Calculated properties

[PBE] MgCd2Se3 in P63mc: volumetric mass density = 4.662 g/cm3, mean NN distance = 2.641 Å, unit-cell parameter a = 4.344 Å, lattice parameter c = 21.19 Å
[r2SCAN] Al2NP in P-4m2, Pm order with 67% unlike pairs: volumetric mass density = 2.775 g/cm3, mean NN distance = 2.063 Å